Simulation summary

- Cu<sub>2</sub>InLaO<sub>4</sub> (C2/m, no. 12): r2SCAN meta-GGA cell volume per atom 16 Å^3/atom
- GaBSb2 (P-4m2): PET-OMat-S (machine-learned potential) cell volume per atom 24 Å^3/atom
- Zn5S3SeTe (Imm2): PET-OMAD-S+D3(BJ) (machine-learned potential) cell volume per atom 21 Å^3/atom
- FePtNi (P3m1): EAM (force field) cell volume per atom 12 Å^3/atom